{"compound": "amorphous 1:3:2 indium-gallium-zinc oxide", "system": "O atom (bonded to 2 Ga and 1 Zn at 1.79 to 2.05 Å), defect-free quenched configuration #1", "method": "DFT-r2SCAN", "remark": "such values missed their lab check; a learned potential made the glass; the sign means little, as η is near 1", "¹⁷O quadrupole coupling constant (C_Q) [MHz]": -5.31, "quadrupolar asymmetry": 0.97}
{"compound": "Bi on Mo's site in free-standing monolayer 2H-MoS2", "method": "DFT-HSE06", "remark": "such values missed their lab check", "(+1/0) level relative to the valence band maximum [eV]": 0.26, "(+1/0) level's depth below the conduction band minimum [eV]": 1.96, "ε(+1/0) vs. vacuum [eV]": -6.11, "(0/-1) level relative to the valence band maximum [eV]": 1.15, "(0/-1) level's depth below the conduction band minimum [eV]": 1.07, "ε(0/-1) vs. vacuum [eV]": -5.23}
{"compound": "ZnInGaO4 (indium gallium zinc oxide)", "space_group": "R3m", "system": "Cd at the In position", "method": "DD-RSH-CAM", "remark": "may be too shallow; this method missed its lab check on levels", "ZPL (e⁻ capture at q = 0) [eV]": 2.62, "Franck–Condon relaxation energy on electron trapping by the 0 charge state [eV]": 1.18, "average phonon energy ⟨ħω⟩ for electron trapping at a defect of charge 0 [meV]": 42, "lower bound on the Huang–Rhys factor S for electron capture in charge state 0": 28.0, "classical barrier for nonradiative electron capture in the 0 charge state [eV]": 0.44, "emission peak energy for radiative electron capture in charge state 0 [eV]": 1.44}
{"compound": "vacuum-separated HfO2 (-101) slab containing 8 cation layers and constructed from the monoclinic structure (space group P21/c)", "system": "after adsorption of 3 HCl per 35 Å² on each of the two surfaces", "method": "r2SCAN+rVV10", "remark": "not checked against measurements", "surface energy γ (mean of both faces, relative to the crystal and free HCl at 0 K) [J m⁻²]": -0.1, "total energy referenced to the bulk monoclinic (P21/c) crystal and isolated HCl molecules at T = 0 K [meV per cation]": -35.4, "average adsorption energy E_ads per HCl molecule, referenced to the clean slab (negative if favourable) [eV]": -1.430}
{"compound": "Ru(cyclo[C(CHCH3)CHCHCHCH]) adsorbed on Ru/Si-terminated CsCl-type RuSi(110)", "method": "rev-vdW-DF2", "remark": "this method missed its lab check", "formation energy E_f with respect to solid ruthenium and gaseous CH4 and H2 [eV]": 7.00}
{"compound": "dissociation of adsorbed CH3C(CH2)CH3 into adsorbed CH3C(CH)CH3 and H on Ru(10-11)", "method": "rev-vdW-DF2", "remark": "this method missed its lab check", "barrier height from the adsorbed reactant to the transition state [eV]": 0.32, "transition-state energy relative to the gas-phase reactant [eV]": -1.27}
{"compound": "Si2N2O (amorphous)", "system": "one He atom, min.-energy site, 1 cell, d(center–nearest atom) = 2.75 Å in pristine glass, min. contact d(He···O) = 2.76 Å", "method": "r2SCAN on r2SCAN+rVV10 geometries", "remark": "not checked against measurements; a learned potential made the glass", "ΔE_sol (free gas → dissolved state, negative if exothermic) [eV]": 0.03}
{"compound": "isolated neutral Pd–Pt atom pair", "system": "lowest-energy state found, classical scattering from the repulsive branch, as a function of c.m. collision energy", "method": "scalar-relativistic PBE0", "remark": "not checked against measurements", "σ_m at 100 eV [Å²]": 5.24, "σ_m at 300 eV [Å²]": 3.46, "σ_m at 1000 eV [Å²]": 2.05, "σ_m at 3000 eV [Å²]": 1.17}